compound & system & theory & d(H–O) for the bond to the surface before the kick [Å] & Bader partial charge on the recoil hydrogen atom before it is kicked [e] & pre-recoil average Bader net charge of the oxygen atoms bonded to it [e] \\
\hline
initially bare α-quartz SiO2(0001), closed by siloxane bridges, then modified (added HCl: 3.5 per nm²) & recoil ejection of H from the surface, kick along the outward normal to the H atom, which has 1 H-O bond to the surface and is outermost, 1.44 nm² cell at 0 K & r2SCAN & 0.96 & 0.68 & -1.47 \\